First-principles data

With DD-r2SCAN, we obtain for a pair made of C at the O position and C at the O position (CO–CO) in ordered Hf0.5Zr0.5O2 (space group Pc, #7) (an ordered alloy, in its lowest form at each charge) (remark: not checked against measurements) a minimum principal component of the elastic dipole tensor, charge state -2, Fermi level at the valence band maximum (positive for expansion) of -0.3 eV, a second-largest principal value of the elastic dipole tensor Pij at q = -2 with the Fermi level at the valence band edge (positive sign for expansion) of 9.1 eV and a P1 in the -2 charge state for EF = Ev (elastic dipole principal values ordered P1 ≥ P2 ≥ P3, positive for dilatation of the crystal) of 20.8 eV.

With DFT-HSE06, we obtain for a pair made of Sc at the Hf position and Si at the Hf position (ScHf–SiHf) in o-HfO2 (space group Pca2_1, #29) (in its lowest form at each charge) (remark: the pair may not be bound; not checked against measurements) a minimum principal component of the elastic dipole tensor, charge state -3, Fermi level at the valence band maximum (positive for expansion) of 9.4 eV, a second-largest principal value of the elastic dipole tensor Pij at q = -3 with the Fermi level at the valence band edge (positive sign for expansion) of 12.4 eV and a P1 in the -3 charge state for EF = Ev (elastic dipole principal values ordered P1 ≥ P2 ≥ P3, positive for dilatation of the crystal) of 22.7 eV.

With DFT-HSE06, we obtain for the Mg–vacancy pair (MgC–VC) in cubic C (space group Fd-3m, #227) (in its lowest form at each charge) (remark: the spin is unsure) a minimum principal component of the elastic dipole tensor, charge state -1, Fermi level at the valence band maximum (positive for expansion) of 6.2 eV, a second-largest principal value of the elastic dipole tensor Pij at q = -1 with the Fermi level at the valence band edge (positive sign for expansion) of 17.8 eV and a P1 in the -1 charge state for EF = Ev (elastic dipole principal values ordered P1 ≥ P2 ≥ P3, positive for dilatation of the crystal) of 30.4 eV.

Calculations on Au on Si's site in 3C-SiC (space group F-43m) (in its lowest form at each charge) with DD-r2SCAN (remark: the spin is unsure; not checked against measurements) yield a minimum principal component of the elastic dipole tensor, charge state -1, Fermi level at the valence band maximum (positive for expansion) of 11.1 eV, a second-largest principal value of the elastic dipole tensor Pij at q = -1 with the Fermi level at the valence band edge (positive sign for expansion) of 11.1 eV and a P1 in the -1 charge state for EF = Ev (elastic dipole principal values ordered P1 ≥ P2 ≥ P3, positive for dilatation of the crystal) of 19.2 eV.